When the Σ3 (110) twist grain boundary in fcc Au is calculated with PBEsol + Landauer transport (remark: the same calculation in r2SCAN missed its lab check), the resistance-area product is 0.314 fΩ m², the mean probability of electron backscattering at the interface is 22.0 % and the conductance per area from the Landauer formula is 0.7017 ×10¹⁵ S/m².
When an N atom (bonded to 2 C and Ti, and to Al of the surface; one of 2 alike) of intact adsorbed Ti(NMe2)4 on clean Al(111) (coverage 0.91 per nm²) is calculated with PBEsol ΔSCF on r2SCAN+rVV10 geometries (remark: its lab check passed, but had no case like this; partly dissociated, with a bond stretched by over 18%), the BE(N 1s) relative to the Fermi edge with single-line experimental calibration is 398.75 eV.
We ran r2SCAN ΔSCF on r2SCAN+rVV10 geometries on an N atom (in H3N2; bonded to 2 H and N, and to Ti of the surface) of the adsorbed product of the step N2H4 → NHNH2* + H* (N2H4 dissociates at a bond to H) on bare Ti(0001) (coverage 0.84 per nm²) (remark: its lab check passed, but had no case like this; the product may have lower forms) and found that its BE(N 1s) relative to the Fermi edge with single-line experimental calibration is 400.54 eV.
We ran r2SCAN on HSE06 geometries on a Fe dopant on a La site in A-type La2O3 (charge +3, spin 2, about C1 symmetry, nucleus: O with 1 Fe at 1.71 Å and 3 La at 2.63 to 2.87 Å, 1.71 Å from the atom with the most spin) (remark: this charge is never the stable one; a lower, rearranged state exists; in a test radical the isotropic part was over 25% off the all-electron value) and found that its isotropic hyperfine interaction with the oxygen-17 nucleus is -11.4 MHz and its anisotropic ¹⁷O hyperfine coupling constant b (A∥ = a + 2b) is 7.29 MHz.
We ran HSE06 on r2SCAN geometries on a Zn atom (bonded to 4 O; 3.46 Å from the defect) at interstitial H (charge +1; as a hydroxyl; nearest metals Zn at 2.5 Å, In at 2.6 Å, Zn at 2.6 Å, Zn at 2.6 Å and In at 3.0 Å) in In-Zn-O in the amorphous phase (In:Zn at. ratio 1:2) (remark: such values missed their lab check; a learned potential made the glass; includes a lasting rearrangement of the glass) and found that its zinc-67 quadrupolar coupling C_Q is -22.0 MHz.
When V_O near the interface of amorphous SiO2 deposited on monolayer MoS2 (3.2 Å into the amorphous SiO2 from interface 1, total charge 0, reaction: Si-Si + H2O → Si-OH + H-Si) is calculated with RPBE + transition-state theory with a kT/h prefactor (remark: one path at one site in one model; an end point may not be fully relaxed; may include a change elsewhere in the stack; not checked against measurements), the common logarithm of the zero-point-corrected back-reaction rate in s⁻¹ at 125 °C is -16.8 and the common logarithm of the zero-point-corrected back-reaction rate in s⁻¹ at 400 °C is -4.4.
We ran LAK on r2SCAN geometries on an O atom (bonded to 1 In, 1 Ga and 1 Zn; 3.88 Å from the defect) at an O vacancy holding one H (charge +1; as H on metal; the missing O was bonded to 2 In and 2 Zn; nearest metals Zn at 1.7 Å, In at 2.0 Å, In at 2.6 Å, Zn at 2.8 Å and Zn at 3.0 Å) in amorphous In-Ga-Zn oxide (In:Ga:Zn = 5:1:6) (remark: such values missed their lab check; a learned potential made the glass) and found that its ¹⁷O NMR quadrupolar coupling parameter C_Q is 4.54 MHz.
We ran RPBE + harmonic transition-state theory on rescaled rev-vdW-DF2 geometries and vibrations on inward migration of O at the ZrSi2(021) surface with Si termination (axes c < a < b, 1.6 O atoms/nm², from its most stable site on the surface to that up to 2.58 Å deep) (remark: not checked against measurements; a lower route may have been missed) and found that its log₁₀ k (T = 200 °C, k in s⁻¹) is -16.7, its log₁₀ k (T = 300 °C, k in s⁻¹) is -11.5 and its log₁₀ k (T = 400 °C, k in s⁻¹) is -7.8.